## Cr at the coincidence interface of Cu(111) with Ru(0001), most stable site, one solute atom per 0.72 nm², matched at 13:12 surface cells, rotated by 16.1°, Ru strained by -2.7% and -2.7%
r²SCAN results
remark: an idealized interface, with no sites tried inside the Ru
distance from the Cr solute to the nearest Cu atom: 2.46 Å
distance from the Cr solute to the nearest Ru atom: 2.50 Å
Bader charge of the chromium solute: 0.78 e
atomic magnetic moment of the Cr solute, Hirshfeld partitioning: 3.10 μB
V_Voronoi of the Cr solute: 12.6 Å³